First-principles data

Task: estimate the rev-vdW-DF2 result for the reaction Ru(Me-amd)2(CO)2* → Ru(Me-amd)(CO)2* + Me-amd* on Ru(0001) precovered with 1.9 Me-amd per nm² (1.59 nm² cell, Me-amd: N,N'-dimethylacetamidinate).
Answer: Ru-N bond length in the transition state (breaking bond) 2.79 Å, TS imaginary mode frequency with a frozen slab (absolute value) 93 cm^-1, net Bader charge of the adsorbate at the transition state -1.34 e and ZPE correction to Ea,fwd -0.08 eV